We ran r2SCAN meta-GGA on In1 Pd1 Sn3 [C2/m, #12] and found that its unscreened plasma energy of free electrons is 4.15 eV, its least unscreened plasma energy over polarisations is 3.52 eV, its lowest plasmon is 12.77 eV, its plasmonic quality −ε1/ε2 at 633 nm is 0.64, its sunlight absorbed by an opaque piece is 26 % and its daylight through a 10 nm film is 13 %.

We ran r2SCAN meta-GGA on Au4 Ca2 Sr1 [Immm, #71] and found that its unscreened plasma energy of free electrons is 4.11 eV, its least unscreened plasma energy over polarisations is 3.73 eV, its lowest plasmon is 7.66 eV, its plasmonic quality −ε1/ε2 at 633 nm is 0.35, its sunlight absorbed by an opaque piece is 44 % and its daylight through a 10 nm film is 36 %.

We ran r2SCAN meta-GGA on Ni4 Si4 Sr1 [P42/nmc, #137] and found that its unscreened plasma energy of free electrons is 3.57 eV, its least unscreened plasma energy over polarisations is 3.17 eV, its lowest plasmon is 16.80 eV, its sunlight absorbed by an opaque piece is 46 %, its daylight through a 10 nm film is 24 % and its width of hyperbolic range is 0.00 eV.

When Ag1 Au4 Ca3 [P4/mmm, #123] is calculated with r2SCAN meta-GGA, the unscreened plasma energy of free electrons is 5.40 eV, the least unscreened plasma energy over polarisations is 5.33 eV, the lowest plasmon is 10.83 eV, the plasmonic quality −ε1/ε2 at 633 nm is 0.58, the sunlight absorbed by an opaque piece is 31 % and the daylight through a 10 nm film is 36 %.

We ran r2SCAN meta-GGA on SrMg3Sn2 [C2/m] and found that its unscreened plasma energy of free electrons is 2.18 eV, its least unscreened plasma energy over polarisations is 1.49 eV, its lowest plasmon is 11.54 eV, its sunlight absorbed by an opaque piece is 47 %, its daylight through a 10 nm film is 17 % and its width of hyperbolic range is 0.00 eV.

When Ga1 Rh3 Zn2 [P-3m1, #164] is calculated with r2SCAN meta-GGA, the unscreened plasma energy of free electrons is 6.23 eV, the least unscreened plasma energy over polarisations is 5.95 eV, the lowest plasmon is 14.42 eV, the sunlight absorbed by an opaque piece is 40 %, the daylight through a 10 nm film is 28 % and the width of hyperbolic range is 0.00 eV.

We ran r2SCAN+rVV10 on Ga1 La4 Se2 Te1 [P2/m, #10] and found that its unscreened plasma energy of free electrons is 2.88 eV, its least unscreened plasma energy over polarisations is 2.58 eV, its lowest plasmon is 11.11 eV, its sunlight absorbed by an opaque piece is 59 %, its daylight through a 10 nm film is 56 % and its width of hyperbolic range is 0.00 eV.

We ran r2SCAN meta-GGA on Zr3CoAl3Sn2 [P-62m] and found that its unscreened plasma energy of free electrons is 2.63 eV, its least unscreened plasma energy over polarisations is 2.52 eV, its lowest plasmon is 16.08 eV, its sunlight absorbed by an opaque piece is 48 %, its daylight through a 10 nm film is 23 % and its width of hyperbolic range is 0.00 eV.

When Cu2 Pd1 Zr1 [Cmcm, #63] is calculated with r2SCAN meta-GGA, the unscreened plasma energy of free electrons is 3.56 eV, the least unscreened plasma energy over polarisations is 2.39 eV, the lowest plasmon is 13.76 eV, the sunlight absorbed by an opaque piece is 45 %, the daylight through a 10 nm film is 18 % and the width of hyperbolic range is 0.00 eV.

When La2 Pd2 Pt6 Sb1 [Amm2, #38] is calculated with r2SCAN meta-GGA, the unscreened plasma energy of free electrons is 3.42 eV, the least unscreened plasma energy over polarisations is 2.37 eV, the lowest plasmon is 11.88 eV, the plasmonic quality −ε1/ε2 at 633 nm is 0.22, the sunlight absorbed by an opaque piece is 40 % and the daylight through a 10 nm film is 24 %.

We ran r2SCAN meta-GGA on Au1 Li4 Tl3 [P4/mmm, #123] and found that its unscreened plasma energy of free electrons is 7.82 eV, its least unscreened plasma energy over polarisations is 7.36 eV, its lowest plasmon is 9.46 eV, its plasmonic quality −ε1/ε2 at 633 nm is 2.0, its sunlight absorbed by an opaque piece is 13 % and its daylight through a 10 nm film is 27 %.

We ran r2SCAN meta-GGA on RhIrZnIn [F-43m] and found that its unscreened plasma energy of free electrons is 6.03 eV, its lowest plasmon is 17.80 eV, its sunlight absorbed by an opaque piece is 42 %, its daylight through a 10 nm film is 26 % and its mean interband ε2 from 800 to 2500 nm is 16.

When Fe3 Ni2 [P4/mmm, #123] is calculated with r2SCAN meta-GGA, the unscreened plasma energy of free electrons is 6.75 eV, the least unscreened plasma energy over polarisations is 6.06 eV, the lowest plasmon is 12.09 eV, the plasmonic quality −ε1/ε2 at 633 nm is 0.14, the sunlight absorbed by an opaque piece is 35 % and the daylight through a 10 nm film is 18 %.

We ran r2SCAN meta-GGA on HfTaAl2 [P4/mmm] and found that its unscreened plasma energy of free electrons is 6.06 eV, its lowest plasmon is 17.97 eV, its plasmonic quality −ε1/ε2 at 633 nm is 0.25, its sunlight absorbed by an opaque piece is 39 %, its daylight through a 10 nm film is 29 % and its width of hyperbolic range is 0.00 eV.

We ran r2SCAN meta-GGA on Al1 Ca1 Ga1 Zn2 [Imm2, #44] and found that its unscreened plasma energy of free electrons is 6.03 eV, its least unscreened plasma energy over polarisations is 5.97 eV, its lowest plasmon is 13.08 eV, its sunlight absorbed by an opaque piece is 40 %, its daylight through a 10 nm film is 19 % and its width of hyperbolic range is 0.00 eV.

When Rh2SiBi [Pmc21] is calculated with r2SCAN meta-GGA, the unscreened plasma energy of free electrons is 3.42 eV, the least unscreened plasma energy over polarisations is 2.50 eV, the lowest plasmon is 19.00 eV, the sunlight absorbed by an opaque piece is 47 %, the daylight through a 10 nm film is 22 % and the width of hyperbolic range is 0.01 eV.

When Ca3Pt3Al [Cmcm] is calculated with r2SCAN meta-GGA, the unscreened plasma energy of free electrons is 3.53 eV, the least unscreened plasma energy over polarisations is 2.54 eV, the lowest plasmon is 10.30 eV, the plasmonic quality −ε1/ε2 at 633 nm is 0.77, the sunlight absorbed by an opaque piece is 40 % and the daylight through a 10 nm film is 50 %.

We ran r2SCAN meta-GGA on Fe1 Ga3 Ta2 [P63/mmc, #194] and found that its unscreened plasma energy of free electrons is 2.60 eV, its lowest plasmon is 18.46 eV, its sunlight absorbed by an opaque piece is 46 %, its daylight through a 10 nm film is 24 %, its width of hyperbolic range is 0.00 eV and its mean interband ε2 from 800 to 2500 nm is 38.

We ran r2SCAN meta-GGA on Ag2 Ba1 Ga1 [R-3m, #166] and found that its unscreened plasma energy of free electrons is 5.07 eV, its least unscreened plasma energy over polarisations is 1.90 eV, its lowest plasmon is 2.88 eV, its width of clear window above plasmon is 0.00 eV, its plasmonic quality −ε1/ε2 at 633 nm is 0.88 and its sunlight absorbed by an opaque piece is 36 %.

When Ge7 Hf6 Ni16 [Fm-3m, #225] is calculated with r2SCAN meta-GGA, the unscreened plasma energy of free electrons is 2.20 eV, the lowest plasmon is 19.05 eV, the plasmonic quality −ε1/ε2 at 633 nm is 0.07, the sunlight absorbed by an opaque piece is 42 %, the daylight through a 10 nm film is 23 % and the mean interband ε2 from 800 to 2500 nm is 44.

When Ba3In8Al3 [C2/m] is calculated with r2SCAN meta-GGA, the unscreened plasma energy of free electrons is 3.81 eV, the least unscreened plasma energy over polarisations is 3.06 eV, the lowest plasmon is 10.93 eV, the plasmonic quality −ε1/ε2 at 633 nm is 0.33, the sunlight absorbed by an opaque piece is 34 % and the daylight through a 10 nm film is 19 %.

We ran r2SCAN meta-GGA on ZrRhPt [P63/mmc] and found that its unscreened plasma energy of free electrons is 3.91 eV, its least unscreened plasma energy over polarisations is 3.72 eV, its lowest plasmon is 9.47 eV, its sunlight absorbed by an opaque piece is 45 %, its daylight through a 10 nm film is 15 % and its width of hyperbolic range is 0.00 eV.

We ran r2SCAN meta-GGA on Cu1 Ga1 Ir1 Mg1 [F-43m, #216] and found that its unscreened plasma energy of free electrons is 7.13 eV, its lowest plasmon is 17.95 eV, its plasmonic quality −ε1/ε2 at 633 nm is 0.95, its sunlight absorbed by an opaque piece is 30 %, its daylight through a 10 nm film is 43 % and its mean interband ε2 from 800 to 2500 nm is 29.

When Ca3 Cu4 Ge4 [Immm, #71] is calculated with r2SCAN meta-GGA, the unscreened plasma energy of free electrons is 4.47 eV, the least unscreened plasma energy over polarisations is 3.88 eV, the lowest plasmon is 14.07 eV, the plasmonic quality −ε1/ε2 at 633 nm is 0.34, the sunlight absorbed by an opaque piece is 43 % and the daylight through a 10 nm film is 47 %.